According to HSE06, the point defect Co_Zn in GaInZnO₄ in R3m, no. 160 has a distance from the Co atom to its nearest neighbour, O (charge +2) of 1.81 Å, a displacement of the Co atom from the lattice site (charge +2) of 0.02 Å, a distance from the Co atom to its nearest neighbour, O (charge +1) of 1.86 Å, a displacement of the Co atom from the lattice site (charge +1) of 0.10 Å, a distance from the Co atom to its nearest neighbour, O (charge 0) of 2.00 Å and a displacement of the Co atom from the lattice site (charge 0) of 0.07 Å.

At the HSE06 level, the point defect Coᵢ in sapphire (Al₂O₃) (remark: this charge state isn't settled) shows a distance from the Co atom to its nearest neighbour, O (charge +3) of 1.87 Å, a distance from the Co atom to its nearest neighbour, O (charge +2) of 1.97 Å, a distance from the Co atom to its nearest neighbour, O (charge +1) of 2.04 Å, a distance from the Co atom to its nearest neighbour, O (charge -1) of 1.81 Å, a distance from the Co atom to its nearest neighbour, O (charge -2) of 2.02 Å and a distance from the Co atom to its nearest neighbour, O (charge -3) of 1.93 Å.